We ran DFT (r2SCAN) on amorphous Sb$_{49}$Se$_{27}$Te$_{24}$ (remark: a learned potential made the glass) and found that its total dielectric constant (electronic + ionic) is 44.0.
We ran DFT (r2SCAN) on amorphous Si54Ca20Zr16B10 oxynitride with 28% N (remark: a learned potential made the glass) and found that its total dielectric constant (electronic + ionic) is 9.18.
When amorphous Se$_{60}$Ge$_{28}$Sb$_{12}$ is calculated with DFT (r2SCAN) (remark: a learned potential made the glass), the total dielectric constant (electronic + ionic) is 17.2.
We ran DFT (r2SCAN) on amorphous ZnO-In$_2$O$_3$-SnO$_2$-GeO$_2$ (molar ratio 63.4:9.3:14.2:13.1) (remark: a learned potential made the glass) and found that its total dielectric constant (electronic + ionic) is 12.4.
We ran DFT (r2SCAN) on amorphous Hf$_{0.82}$Al$_{0.1}$Mg$_{0.08}$O$_{1.48}$N$_{0.26}$ (remark: a learned potential made the glass) and found that its total dielectric constant (electronic + ionic) is 18.9.
We ran DFT (r2SCAN) on amorphous Zr64Y20Hf16 oxynitride with 28% N (remark: a learned potential made the glass) and found that its total dielectric constant (electronic + ionic) is 24.7.
When amorphous Al57Zn19Na14Si10 oxide is calculated with DFT (r2SCAN) (remark: a learned potential made the glass), the total dielectric constant (electronic + ionic) is 8.30.
When amorphous Sn57Zn20Ga14Al9 oxide is calculated with DFT (r2SCAN) (remark: a learned potential made the glass), the total dielectric constant (electronic + ionic) is 13.4.